DFT results

Task: estimate the r2SCAN meta-GGA result for Sc2Zr3N4 in P-3m1.
Answer: net magnetization 0.00 μ_B/atom

Q: What does r2SCAN meta-GGA give for RuAs2O6 in #136 (remark: the magnetic order is undecided)?
A: The net magnetization is 0.00 μ_B/atom.

Task: estimate the HSE06 hybrid DFT result for Ca3Ga2Ge4O14 in #5.
Answer: net magnetization 0.00 μ_B/atom

Q: What does r2SCAN meta-GGA give for Cu3Si2 in R-3m?
A: The net magnetization is 0.00 μ_B/atom.

Task: estimate the r2SCAN meta-GGA result for BaAlO(BO3) in #66.
Answer: net magnetization 0.00 μ_B/atom

Q: What does r²SCAN+rVV10 give for La3Au4Si4 in #71?
A: The net magnetization is 0.00 μ_B/atom.

Task: estimate the r2SCAN meta-GGA result for Ca3YPt4 in #6.
Answer: net magnetization 0.00 μ_B/atom

Task: estimate the r2SCAN meta-GGA result for Cu2HgIn2S5 in C2.
Answer: net magnetization 0.00 μ_B/atom

Task: estimate the r2SCAN meta-GGA result for Sc4Mg3Fe in #123 (remark: the magnetic order is undecided).
Answer: net magnetization 0.10 μ_B/atom

Q: What does HSE06 hybrid DFT give for orthorhombic Y2TiO5 in Pnma?
A: The net magnetization is 0.00 μ_B/atom.

Q: What does r²SCAN+rVV10 give for Nd3Cu3Sb4 in #220 (remark: 4f moments left out)?
A: The net magnetization is 0.00 μ_B/atom.

Q: What does HSE06 hybrid DFT give for CuCd2GaTe4 in #82?
A: The net magnetization is 0.00 μ_B/atom.

Q: What does r2SCAN meta-GGA give for Ho3Cu4Sn4 in #12 (remark: 4f moments left out)?
A: The net magnetization is 0.00 μ_B/atom.

Q: What does HSE06 hybrid DFT give for BeAl2SiN4 in #82?
A: The net magnetization is 0.00 μ_B/atom.

Q: What does rev-vdW-DF2 give for Sc3Zr2N4 in #164?
A: The net magnetization is 0.00 μ_B/atom.

Q: What does r²SCAN+rVV10 give for AgCu2SbS4 in #121?
A: The net magnetization is 0.00 μ_B/atom.